gaseous MoClBr3, name: tribromochloromolybdenum | G0W0@ωB97X-D3(BJ)//ωB97X-D3(BJ) (remark: not checked against measurements) | electron binding energy of occupied level 1, numbered downward from the highest with degenerate levels taken together 8.9 eV | electron binding energy of occupied level 2, numbered downward from the highest with degenerate levels taken together 10.7 eV | electron binding energy of occupied level 3, numbered downward from the highest with degenerate levels taken together 11.0 eV | electron binding energy of occupied level 4, numbered downward from the highest with degenerate levels taken together 11.2 eV | electron binding energy of occupied level 5, numbered downward from the highest with degenerate levels taken together 11.9 eV | electron binding energy of occupied level 6, numbered downward from the highest with degenerate levels taken together 12.2 eV
gaseous LaCl3(NCMe), name: (acetonitrile)trichlorolanthanum | G0W0@ωB97X-D3(BJ)//ωB97X-D3(BJ) (remark: not checked against measurements) | electron binding energy of occupied level 1, numbered downward from the highest with degenerate levels taken together 10.7 eV | electron binding energy of occupied level 2, numbered downward from the highest with degenerate levels taken together 11.0 eV | electron binding energy of occupied level 3, numbered downward from the highest with degenerate levels taken together 11.4 eV | electron binding energy of occupied level 4, numbered downward from the highest with degenerate levels taken together 14.7 eV | electron binding energy of occupied level 5, numbered downward from the highest with degenerate levels taken together 16.4 eV | electron binding energy of occupied level 6, numbered downward from the highest with degenerate levels taken together 17.9 eV
gaseous GaFBr, name: bromofluorogallium | G0W0@ωB97X-D3(BJ)//ωB97X-D3(BJ) (remark: not checked against measurements) | electron binding energy of occupied level 1, numbered downward from the highest with degenerate levels taken together 9.5 eV | electron binding energy of occupied level 2, numbered downward from the highest with degenerate levels taken together 11.4 eV | electron binding energy of occupied level 3, numbered downward from the highest with degenerate levels taken together 12.9 eV | electron binding energy of occupied level 4, numbered downward from the highest with degenerate levels taken together 13.7 eV | electron binding energy of occupied level 5, numbered downward from the highest with degenerate levels taken together 14.4 eV | electron binding energy of occupied level 6, numbered downward from the highest with degenerate levels taken together 14.5 eV
gaseous CoF(iPr-amd), name: (N,N'-diisopropylacetamidinato)fluorocobalt | G0W0@ωB97X-D3(BJ)//ωB97X-D3(BJ) (remark: not checked against measurements) | electron binding energy of occupied level 1, numbered downward from the highest with degenerate levels taken together 8.1 eV | electron binding energy of occupied level 2, numbered downward from the highest with degenerate levels taken together 9.1 eV | electron binding energy of occupied level 3, numbered downward from the highest with degenerate levels taken together 9.4 eV | electron binding energy of occupied level 4, numbered downward from the highest with degenerate levels taken together 9.8 eV | electron binding energy of occupied level 5, numbered downward from the highest with degenerate levels taken together 10.6 eV | electron binding energy of occupied level 6, numbered downward from the highest with degenerate levels taken together 10.9 eV